First-principles data

Calculations on the point defect Mo_Ta in TaTi3Si2Ge2 (space group Pmm2) (substituted fraction x = 1/4) with PBEsol yield an energy of substitution of 0.28 eV.

With LDA, we obtain for the (100) surface of CdSnZn2Te4 (space group I-4) (13.0 Å film) (remark: doubtful: the cells may differ in a second way, such as a distortion that only some of them made, so their differences needn't come from the stated change) a VBM depth below vacuum of 5.07 eV.

With LDA, we obtain for a 2D sheet of stannic selenide a VBM depth below vacuum of 6.12 eV.

Calculations on O3-LiMoO2 with HSE06 yield a density of states N(E) averaged over approximately EF ± 0.2 eV of 0.191 states/eV per atom and an average vF of 8.237 10⁵ m/s.

With MS-PBEl, we obtain for Au2Ag3 (space group Fdd2) (remark: doubtful: it includes the strain energy of another functional's geometry) a formation energy from the elements of -0.01 eV atom⁻¹.

Calculations on the (010) surface of InAl2AsSb2 (space group Imm2) (19.4 Å film) with HSE06 yield a VBM depth below vacuum of 5.28 eV.

With PBEsol, we obtain for a Mg2AgInS4(010) slab (space group Cm) (thickness t = 4.1 Å) a conduction band minimum below the vacuum level of 3.91 eV.

Calculations on a plumbic oxide(100) slab (space group Pnnm) (thickness t = 12.5 Å) with HSEsol+SOC yield a conduction band minimum below the vacuum level of 7.73 eV.

Calculations on Gd3YCu2O8 (space group Amm2) with r2SCAN yield a total magnetic moment per atom of 1.50 μ_B/atom.

With r2SCAN+SOC, we obtain for Cd substituting for Zn in Mg3PtPd2Zn3 (space group P-62m) (1 in 9) a density of states N(E) averaged over approximately EF ± 0.4 eV of 0.327 states/eV per atom.

Calculations on Mg9InGa2 (space group P4/mmm) with r2SCAN-L yield a density of states N(E) averaged over approximately EF ± 0.4 eV of 0.395 states/eV per atom.

With PBEsol, we obtain for a FeBi2(101) slab (space group I4/mcm) (thickness t = 4.4 Å) a vacuum work function of 3.88 eV.